Computed values

[Boltzmann equation in the hybrid HSE06] zinc-blende Ge0.5Si0.5, temperature: 800: HSE06-BTE ⟨κl⟩ at 800 K = 45.81 W/m·K, κL along the lowest-κ direction at 800 K (HSE06, BTE) = 45.81 W/m·K, lattice thermal conductivity anisotropy ratio κ_max/κ_min at 800 K (BTE, HSE06) = 1.00, mean relative phonon linewidth at 800 K (BTE, HSE06) = 0.63 %